DFT results

Q: What does DFT (r2SCAN) give for Ba4TiSiO8 (F222, orthorhombic)?
A: The net moment is 0.00 μB per atom.

Task: estimate the DFT (r2SCAN) result for Sr2MgMn2As2O2 (I4/mmm, tetragonal).
Answer: net moment 0.00 μB per atom

Task: estimate the DFT (r2SCAN) result for PbHfN2 (P4/nmm, tetragonal).
Answer: net moment 0.00 μB per atom

Task: estimate the DFT (PBE) result for U4Rh2C3 (P4/mmm).
Answer: net moment 0.00 μB per atom